Computed values

Calculations on cubic ZnS(110) on top of rhombohedral Ga₂O₃(011̄2) with r2SCAN+rVV10 with HSE06 band edges yield a valence offset (film less substrate) of 1.97 eV and a conduction offset (film less substrate) of 0.738 eV.